reaction Ru(C6H6)(chd)* → Ru(cyclo[CCHCHCHCHCH])(chd)* + H* on Ru(0001), chd: 1,3-cyclohexadiene | rev-vdW-DF2 (remark: this method puts whole depositions too far uphill) | energy change of the surface reaction, each species adsorbed on its own: -2.48 eV